Calculated properties

* Co₂ZnSi in #123, element: Si, hole: whole: r2SCAN, with a whole hole σ_abs at the first Si K-edge XAS peak (FCH) 0.265 Mb